DFT results

[DFT-r2SCAN] La(CN2)F (space group Cmcm), (100) surface, ending in La(CN2)F over La(CN2)F: surface energy per unit area = 0.77 J m-2
[DFT-r2SCAN] AgHg₂BS₄ (space group Pmn2₁), (010) facet, outermost layer 2 S, subsurface 2 Hg: surface energy per unit area = 0.23 J m-2
[r²SCAN+rVV10] Nd(NH₂SO₃)₃·2H₂O (space group P1̄), (010) facet, outermost layer 3 H, subsurface NH₂O, O, N, O, H, HSO, O, S, O and NHSO: surface energy per unit area = 0.26 J m-2
[r²SCAN+U] SrMn(SO4)2 (space group R-3), (10-14) surface, ending in O over O and O: surface energy per unit area = 0.32 J m-2